{"compound": "ScAlB2O6", "space_group": "#148", "system": "evaluated at temperature T = 600 K", "method": "DFT-r2SCAN", "median mean free path of heat-carrying phonons [nm]": 17, "median group velocity vg of the heat carriers [km/s]": 5.1, "median lifetime of heat-carrying phonons [ps]": 3.2}
{"compound": "BeSrF4", "space_group": "#14", "system": "evaluated at temperature T = 300 K", "method": "DFT-r2SCAN", "phonon thermal conductivity in the a direction inside one 100 nm grain [W/mK]": 1.2, "lattice thermal conductivity κL of an individual 100 nm crystallite along the b axis [W/mK]": 1.2, "c-axis lattice thermal conductivity of a single 100 nm grain [W/mK]": 1.2}